First-principles data

According to rev-vdW-DF2, the reaction Mo(C6H6)2* → Mo(cyclo[CCHCHCHCHCH])(C6H6)* + H* on Si-terminated tetragonal MoSi2(112) precovered with 1.2 C6H6 per nm² (simulation cell of 1.65 nm² in the surface plane) (remark: this method missed its lab check on clean surfaces' barriers) has an ETS − E(gas-phase reactant) of 0.13 eV.